First-principles data

With LDA, we obtain for the yttrium gallium nitride YGaN$_2$ in C2/m a calculated band-gap energy of 1.45 eV. Calculations on Cd3Sn2Se2Te3 in C2/m with HISS yield a calculated band-gap energy of 0.00 eV. Calculations on neptunium trifluoride in P6$_3$/m with PBEsol yield a calculated band-gap energy of 0.16 eV. Calculations on Ta$_2$VS$_2$Se$_4$ in P3m1 with r2SCAN+rVV10 yield a calculated band-gap energy of 0.00 eV.